Computed values

PBEsol gives a neutral Cs vacancy in Cs2NaInH6 [Fm-3m] (40-atom cell) (remark: doubtful) a total magnetic moment per cell of 0.210 Bohr magnetons and a largest local spin magnetic moment μ$_{spin}$ of 0.007 Bohr magnetons.